V3InO9 [C2/c]; r²SCAN; NN V–O separation 1.65 Å; NN In–O separation 2.13 Å
tetratitanium heptaoxide (Ti4O7) [P1]; r²SCAN+U; root-mean-square displacement of Ti along one axis at 298 K 0.066 Å; root-mean-square displacement of O along one axis at 298 K 0.075 Å
niobium gallium carbide MAX phase; r²SCAN (remark: without LO-TO splitting); highest optical phonon frequency at Γ 632 cm-1
antiperovskite TlSm3C; r²SCAN+SOC (remark: The undoped crystal's own electrons and holes change the coefficient by 10 μV/K or more up to 10²⁰ per cm³ at 300 K, up to 10²¹ at 600 K and up to 10²¹ at 900 K, and the second set's often at heavier doping and lower temperature too. Those values hang on the overlap, and on giving electrons and holes the same relaxation time. r2SCAN can close a real gap. In the DFT code and without spin-orbit coupling, HSE06 gives these bands no gap); intrinsic electron or hole concentration at 300 K 1.8e+20 cm^-3; intrinsic electron or hole concentration at 600 K 3.5e+20 cm^-3; intrinsic electron or hole concentration at 900 K 5.8e+20 cm^-3
α-mercuric sulfide; r²SCAN; hole Fröhlich polaron binding energy 44 meV; binding energy E_b of the Frohlich electron polaron 30 meV
Bi2OSe2 [Cmc2_1]; r²SCAN+rVV10 and r²SCAN; elastic stiffness constant C44 22.0 GPa; elastic stiffness constant C55 25.4 GPa; elastic stiffness constant C66 31.4 GPa
silicon ditelluride (SiTe2) [I-42d]; r²SCAN+rVV10 and r²SCAN; strongest IR peak position 339 cm-1; integrated IR intensity (strongest peak) 455 km/mol; sum of IR intensities 762 km/mol; maximum polar-mode LO frequency ω_LO 387 cm-1
Mg3CaSi4O12 [C2], 600 K; r²SCAN; phonon thermal conductivity 3.5 W/m·K; lattice thermal conductivity κ_pure of isotopically pure material 3.5 W/m·K; polycrystalline lattice thermal conductivity (100 nm grain size) 3.1 W/m·K; lattice component of thermal diffusivity 1.0 mm²/s; volumetric heat capacity at constant volume 3.33 MJ/(m³ K); C_v-weighted anharmonic phonon linewidth as % of frequency 3.0